Simulation summary

Bi2O2Te in I4/mmm, No. 139, (001)-plane biaxial strain: -1.6% | MACE-MPA-0 (machine-learned potential) (remark: without LO-TO splitting) | highest phonon wavenumber at q = 0 (without LO–TO splitting): 416 cm^-1
Rb2SO2F4 in I4/mmm, No. 139 | r²SCAN+D3(BJ) (remark: without LO-TO splitting) | highest phonon wavenumber at q = 0 (without LO–TO splitting): 1166 cm^-1
AgCuIn2Se4 in I-4, No. 82, applied [001]–[100] shear of +1.5% | PBEsol (remark: without LO-TO splitting) | highest phonon wavenumber at q = 0 (without LO–TO splitting): 209 cm^-1
Cs2NaAlBr6 in Fm-3m, No. 225 | r²SCAN (remark: without LO-TO splitting) | highest phonon wavenumber at q = 0 (without LO–TO splitting): 276 cm^-1